Simulation summary

| Crystal | System | Method | Remark | ¹⁷O quadrupole coupling constant (C_Q) [MHz] |
|---|---|---|---|---|
| InGaZnO4 in the amorphous phase | O atom (bonded to 2 In and 2 Zn at 2.06 to 2.31 Å), defect-free, melt-quenched sample 8 | r2SCAN with semicore states | such values missed their lab check; a learned potential made the glass | 3.76 |